Ga₅AlN₆ (gallium aluminum nitride) in Cm, +1.6% (010) biaxial strain; DFT (PBEsol); average electron effective mass: 0.17 mₑ
AlInPSb in R3m; AM05 (remark: doubtful: it includes the strain energy of another functional's geometry); formation energy: -0.11 eV/atom